DFT results

According to GGA-PBEsol, Cs2Rb2KCuSb2 (R-3m) (+2% biaxial strain in the (10-10) plane) has a mh* (harmonic average over directions) of 1.308 m0, a strain energy of 2.442 meV/atom and an average in-plane stress (tensile positive) of 0.503 GPa.
At the rev-vdW-DF2 level, 3R-molybdenum diselenide (uniaxial [0001] strain of -2%) shows a mh* (harmonic average over directions) of 0.874 m0, a strain energy of 1.418 meV/atom and a stress along the uniaxial loading direction (positive for tension) of -1.013 GPa. Experimentally, MoSe2 (phase not stated) has a hole mass of 0.67 m_e (monolayer, spin-resolved, lighter of two spin-split valence bands).
According to GGA-PBEsol, hexagonal CaCdPH (#186) (+2% biaxial strain in (0001), no Poisson relaxation) (remark: doubtful: two programs disagree under PBEsol) has a mh* (harmonic average over directions) of 0.603 m0.
At the r²SCAN+SOC level, orthorhombic Li3AgI4 (#38) shows a mh* (harmonic average over directions) of 0.733 m0.
At the SCAN level, an atomically thin sheet of ordered Sb2S1.5Se1.5 (strained +1% along both in-plane axes) shows a mh* (harmonic average over directions) of 0.378 m0.
At the LAK level, Ge2H12B2N2 (P21/c) (at 4 GPa) shows a mh* (harmonic average over directions) of 1.372 m0.
According to r²SCAN, trigonal Fr2HfH6 (#164) has a mh* (harmonic average over directions) of 0.962 m0.
According to HSE06+D3, monoclinic C2H8N2 (#14) (1 GPa) (remark: doubtful: two programs disagree under rVV10) has a mh* (harmonic average over directions) of 1.178 m0.